Task: estimate the harmonic transition-state theory on r2SCAN+rVV10//rev-vdW-DF2 result for AlH(CH₃)Br(ads) → AlH(CH₃)(ads) + Br(ads) on Al-terminated Al₃Ta(110) (remark: the same calculation in rev-vdW-DF2 missed its lab check on barriers; no saddle was found on the path).
Answer: lg(k_fwd/s⁻¹) at 200 °C 8.9, lg(k_fwd/s⁻¹) at 300 °C 9.8, lg(k_fwd/s⁻¹) at 400 °C 10.4, base-10 logarithm of the per-site reverse rate constant in s⁻¹ at 300 °C and unit coverages 13.1 and base-10 logarithm of the reactive sticking coefficient at 300 °C 0.0